Calculated properties

YAl3N4 (Cm), rhodium replacing yttrium, ordered phase of the alloy by DFT-r2SCAN (remark: this charge state isn't settled) => shortest Rh–N bond length, q = 0 2.01 Å, Rh off-site displacement, q = 0 0.10 Å, shortest Rh–N bond length, q = -2 2.07 Å, Rh off-site displacement, q = -2 0.42 Å